Computed values

* CsLiCl2 (P3121): PBE0 computed bandgap 7.19 eV
* ZrNbAl (Pmm2, #25): DFT-r2SCAN calculated density 6.27 g/cm³, energy relative to the most stable decomposition products 38 meV per atom, cohesive energy per atom 5.59 eV atom⁻¹, D(E_F) 0.79 per eV per atom